First-principles data

| Compound | Symmetry | Case | Functional | Theoretical electronic band gap [eV] | observed |
|---|---|---|---|---|---|
| ordered TlAuSe1.5S0.5 | Amm2 | - | r²SCAN+SOC | 0.00 | - |
| As2CuGa3Se2 | P-4m2 | - | r²SCAN0 | 1.95 | - |
| Ga2AlSb3 | Cm | - | SOGGA | 0.30 | - |
| MgPPt | P-6m2 | - | DFT-r2SCAN | 0.00 | - |
| Ba2CoFeMn2P4 | C222 | - | HSEsol+SOC | 0.00 | - |
| AsMg4P2Rb | P4/mmm | +3.6% [100] uniaxial strain, lateral dimensions fixed | DFT-r2SCAN | 1.53 | - |
| Cd2HgMgS4 | Pmm2 | - | DFT (LDA) | 0.92 | - |
| AuPt | P63/mmc | - | DFT-HSE06 | 0.00 | Au0.5Pt0.5 (alloy): band gap = 0 eV (metallic, no gap) |